First-principles data

thallium-doped 4H-SiC (P6_3mc) with [Tl_C] = 7.6×10²⁰ cm⁻³ (1.56% of that sublattice), charge-neutral periodic doping, hexagonal site bonded to 4 silicon atoms, cell fixed to the undoped r2SCAN lattice, dopant site symmetry 3m, no spin-orbit interaction by r²SCAN (remark: not checked against measurements; another form is close in energy, and other methods may prefer it) => hole–dopant scattering potential (rms matrix element × cell volume) for states 0.59 Å⁻¹ apart and 0.14 eV from the band edge 110 eV Å³